According to hybrid DFT (HSE06), the neutral hafnium vacancy (13-fold site) in Sn₂MnHf₆ (P6̄2m) (27-atom supercell, elemental reference states) (remark: doubtful: it includes the strain energy of another functional's geometry) has a formation enthalpy of 2.15 eV.